Simulation summary

Compound; System; Theory; Remark; Result
bond cleavage in Mo(CO)2* yielding Mo(CO)* and CO* on a hexagonal MoSi2(10-11) surface terminated by Si atoms; -; harmonic transition-state theory on optB88-vdW//rev-vdW-DF2; "the same calculation in rev-vdW-DF2 missed its lab check on barriers; only an estimate, as no saddle converged"; log10(k_rev/s⁻¹) at 300 °C, per site at unit coverages 10.5
amorphous-phase Ta36Si14N50; nspin = 1; r²SCAN; "not checked against measurements; a learned potential made the glass"; "density 10.23 g cm⁻³; density of states at the Fermi level 0.20 states/(eV atom)"